{"compound": "hexagonal Zr2Co3Ga", "space_group": "#194", "system": "isolated La solute atom", "method": "DFT-r2SCAN", "La solution energy E_sol [eV]": 0.92, "La dissolution enthalpy under solute-saturated conditions [eV]": 1.40, "volume change per La solute atom [Å3]": 8.5}